DFT results

[LAK with a full core hole on r2SCAN geometries] amorphous InGaZnO4 (cooled at 270 K/ps), O atom (neighbours Zn at 1.85 Å (which has 4 O), Zn at 1.92 Å (4 O), In at 2.08 Å (6 O)), defect-free, quenched sample 2, 1 eV broadening, energy scale calibrated to ZnO's measured peak (remark: not checked against measurements; a learned potential made the glass): oxygen K-edge photoabsorption cross section at peak 1 of 4 = 0.89 Mb, maximum cross-section σ_max of O K-edge absorption peak 2 of 4 = 0.71 Mb, σ_abs at the 3rd of 4 O K-edge peaks = 0.45 Mb, O K-edge XAS peak cross-section (peak 4 of 4) = 0.50 Mb